Simulation summary

Crystal; System; Method; Remark; Shortest bond from adsorbate In to surface O [Å]; Largest change in In-C bond length on adsorption [Å]
InMe3 adsorbed on hydroxylated monoclinic ZrO2(-111), with 2.3 terminal OH, 2.3 bridging OH and 2.3 H2O per nm²; coverage 0.75 per nm², intact; r2SCAN+rVV10; a bond of the surface opens; 2.32; 0.054